Simulation summary

HfCuAl2 [#123], Zr_Hf defect, 1 in 8; rMS-RPBEl; density of states within about 0.4 eV of the Fermi level: 0.373 states/eV per atom